Janus SnSSe (#156), +3% uniaxial deformation along [11-20], cell otherwise fixed
functional: PET-OMAD-S+D3(BJ) (machine-learned potential)
strain energy per atom: 6.983 meV atom⁻¹
σ (uniaxial, tension positive): 3.219 GPa

tetragonal platinum(II) sulfide, +0.75% shear, axes [001] and [100]
functional: PBEsol
strain energy per atom: 0.087 meV atom⁻¹
shear stress σs: 0.210 GPa

K2CaCdSb2 (P-4m2), -1.2% uniaxial strain along [100]
functional: PET-MAD-S 1.6 (machine-learned potential)
strain energy per atom: 0.677 meV atom⁻¹
σ (uniaxial, tension positive): -0.522 GPa

Sc3K3Se2STe3 (#8), +1.6% uniaxial deformation along [100], cell otherwise fixed
functional: r²SCAN+SOC
strain energy per atom: 1.719 meV atom⁻¹
σ (uniaxial, tension positive): 1.184 GPa

rock-salt calcium telluride, +3% isotropic strain within the (110) plane
functional: PBEsol
strain energy per atom: 13.24 meV atom⁻¹
⟨σ∥⟩ (tension positive): 2.188 GPa

PbPdF6 (#148), -2% isotropic strain within the (0001) plane
functional: r2SCAN
strain energy per atom: 1.164 meV atom⁻¹
⟨σ∥⟩ (tension positive): -0.649 GPa

D1a Ni4W, uniaxially strained by +1% along [100]
functional: CHGNet 0.3.0 (machine-learned potential)
strain energy per atom: 0.349 meV atom⁻¹
σ (uniaxial, tension positive): 1.077 GPa

Sb2SnSe5 (#1), -2.4% (001) biaxial strain, out-of-plane dimension fixed
functional: rVV10
strain energy per atom: 4.269 meV atom⁻¹
⟨σ∥⟩ (tension positive): -0.921 GPa

C40 chromium disilicide (#180), uniaxially strained by +4.5% along [11-20]
functional: PBEsol
strain energy per atom: 26.03 meV atom⁻¹
σ (uniaxial, tension positive): 15.22 GPa

Al4P3As (#115), +2% isotropic strain within the (001) plane
functional: r2SCAN
strain energy per atom: 6.811 meV atom⁻¹
⟨σ∥⟩ (tension positive): 2.543 GPa

Sn8AuAg (#21), -2% isotropic strain within the (100) plane
functional: r2SCAN
remark: doubtful
strain energy per atom: 5.199 meV atom⁻¹

tantalum phosphide (#109), +1.6% isotropic strain within the (001) plane
functional: r²SCAN+SOC
strain energy per atom: 10.10 meV atom⁻¹
⟨σ∥⟩ (tension positive): 6.375 GPa